DFT results

Task: estimate the r2SCAN result for monoclinic Sr2CuB2O6 [C2/m, no. 12].
Answer: energy above hull (E_hull) 7 meV per atom, cohesive energy of the solid 5.97 eV per atom and density 4.52 g/cm³

Task: estimate the r2SCAN result for Sc3Au2 [P4/mbm].
Answer: L* 78, CIE a* 2, CIE 1976 b* coordinate 17 and C*ab 17

Q: What does r2SCAN+rVV10 give for tetragonal OsRb2Cl4F2 [I4/mmm, no. 139]?
A: The E_coh (SOC) is 3.72 eV per atom.

Task: estimate the r2SCAN result for orthorhombic SnAl3Ca4 [Pmm2, no. 25].
Answer: formation enthalpy -0.40 eV per atom

Q: What does r2SCAN give for monoclinic LiBS2O8 [Pc, no. 7]?
A: The computed bandgap is 7.30 eV.

Task: estimate the HSE06 result for Sr3Zn2O4Cl2 [I4/mmm].
Answer: computed min. direct gap 2.93 eV and computed band gap with SOC 1.91 eV

Task: estimate the r2SCAN result for ErPt2 [Fd-3m].
Answer: bare intraband plasma frequency ħω_p 3.93 eV, lowest plasmon energy 12.35 eV, solar-weighted absorptance of an optically thick sample 41 %, fraction of daylight transmitted by a 10-nm-thick film 12 % and mean imaginary part of the interband dielectric function from 800 to 2500 nm 37

Q: What does r2SCAN give for orthorhombic Zn6Ag6Ca [Immm, no. 71]?
A: The DOS(EF) is 0.30 per eV per atom.

Task: estimate the r2SCAN+U result for PuS2O9 [P-1].
Answer: formation enthalpy -1.88 eV per atom

Q: What does r2SCAN+U give for ZnMnIn2O6 [R3]?
A: The volume per atom is 11.1 Å³/atom.

Q: What does r2SCAN+U give for trigonal MnInB2F8 [P-3m1, no. 164]?
A: The nearest-neighbour bond length d(B–F) is 1.38 Å, the nearest-neighbour bond length d(Mn–F) is 2.26 Å and the nearest-neighbour bond length d(Mn–In) is 3.13 Å.

Q: What does r2SCAN+rVV10 give for tetragonal Tl5AtBr8 [I-4, no. 82]?
A: The energy above hull (E_hull) is 25 meV per atom, the density is 6.54 g/cm³ and the formation enthalpy with spin-orbit coupling is -0.678 eV per atom.

Task: estimate the r2SCAN result for YRuIn3 [Pm-3m].
Answer: 4d-projected electron count per Y site in the occupied bands 2.3, centre of gravity of the occupied Y 4d states with respect to the Fermi energy -2.36 eV, 4d-projected electron count per Ru site in the occupied bands 7.5, centre of gravity of the occupied Ru 4d states with respect to the Fermi energy -1.69 eV, 5s-projected electron count per In site in the occupied bands 1.0 and centre of gravity of the occupied In 5s states with respect to the Fermi energy -5.98 eV

When Cr2AlC (P63/mmc) is measured, the bulk modulus is 166 GPa (anvil cell compression).
Q: What does r2SCAN give for Cr2AlC MAX phase [P63/mmc]?
A: The bulk modulus B0 is 167 GPa.

Q: What does r2SCAN give for tetragonal CoFeHfB2 [I-4m2, no. 119]?
A: The magnetisation μ0M is 0.70 T and the Fermi-level spin polarization is -16 %.

Task: estimate the r2SCAN result for rhombohedral RuTi4 [R-3m, no. 166].
Answer: average atomic basin volume of titanium from Bader analysis 12.9 Å³ and average atomic basin volume of ruthenium from Bader analysis 28.0 Å³

Q: What does r2SCAN give for rhombohedral Zn12Ag5La2 [R-3m, no. 166]?
A: The σ_abs/V for a small spherical nanoparticle in water at λ = 400–700 nm is 20 μm²/μm³ and the σ_abs/V for a small spherical nanoparticle in water at λ = 700–1350 nm is 3.8 μm²/μm³.

Task: estimate the r2SCAN result for LaRh4Sn [F-43m].
Answer: reflectance at 450 nm 58 %, reflectance at 550 nm 66 %, reflectance at 633 nm 73 % and reflectance at 650 nm 72 %

Task: estimate the r2SCAN result for cubic AlRhCoZr [F-43m, no. 216].
Answer: DOS(EF) 0.31 per eV per atom

Task: estimate the r2SCAN result for monoclinic GaCuSeS [Cc, no. 9].
Answer: conduction-band density-of-states effective mass 0.13 m₀, 300 K effective density of conduction-band states NC 1.2e+18 cm⁻³, splitting between the lowest and second-lowest conduction bands 1.21 eV, valence-band hole effective mass 0.64 m₀, density of states effective mass of holes 0.80 m₀ and effective density of states in the valence band at 300 K 1.8e+19 cm⁻³

Task: estimate the r2SCAN result for monoclinic Mo2Ta5 [C2/m, no. 12].
Answer: imaginary dielectric function ε2 (interband only) at 0.5 eV 106, imaginary dielectric function ε2 (interband only) at 0.75 eV 54, imaginary dielectric function ε2 (interband only) at 1 eV 31, imaginary dielectric function ε2 (interband only) at 1.25 eV 22, imaginary dielectric function ε2 (interband only) at 1.5 eV 18 and imaginary dielectric function ε2 (interband only) at 2 eV 20

Q: What does r2SCAN give for orthorhombic Ru2TaP [Pnma, no. 62]?
A: The L* is 80, the CIE a* is 0.00, the CIE 1976 b* coordinate is -2 and the C*ab is 2.

Q: What does r2SCAN+rVV10 give for Rb2PaNpSe4 [P2/m]?
A: The nearest-neighbour bond length d(Pa–Se) is 2.91 Å, the nearest-neighbour bond length d(Np–Se) is 2.96 Å and the nearest-neighbour bond length d(Rb–Se) is 3.39 Å.

Task: estimate the r2SCAN+U result for triclinic Ni2Ti3VP6O24 [P1, no. 1].
Answer: bulk modulus B0 144 GPa